MACE-MPA-0 (machine-learned potential) predicts that InAlN₂ (P4̄m2) has a ΔE (vs. P6̄m2 phase) of -323.4 meV/atom.